Compound  System  Functional  Result
the gas-phase protolysis Sc(NH2)Cl2 + NH3 → Sc(NH2)2Cl + HCl  -  ωB97X-D3(BJ)  r(Sc–Cl) of the reacting bond in the first reactant 2.30 Å; Mayer bond order (MBO) of the reactive Sc–Cl bond in the first reactant 1.01; q(Sc) (Hirshfeld, reactant 1) 0.72 e; H–N bond length (reacting bond, second reactant) 1.01 Å; MBO of the reacting H–N bond in reactant 2 1.00
gaseous ScCl3(NMe3)  name: trichloro(trimethylamine)scandium  ωB97X-D3(BJ)  distance from the scandium centre to a ligand chlorine atom 2.305 Å; Sc-N internuclear distance 2.225 Å; Cl–Sc–Cl valence angle 117 degrees; Cl–Sc–N angle 100 degrees
the reactant complex of the gas-phase ligand exchange Sc(C2H5)2Cl + Zn(C2H5)2 → Sc(C2H5)3 + Zn(C2H5)Cl  singlet  ωB97X-D3(BJ)  Sc-Cl internuclear distance for the bond broken in going from reactants to products 2.36 Å; Mayer bond order of the reaction's scissile Sc–Cl bond 0.93; Zn-C internuclear distance for the bond broken in going from reactants to products 2.18 Å; Mayer bond order of the reaction's scissile Zn–C bond 0.50; Sc–C separation for the bond created by the reaction 2.27 Å; scandium-carbon bond order from Mayer analysis for the bond that the reaction forms 0.55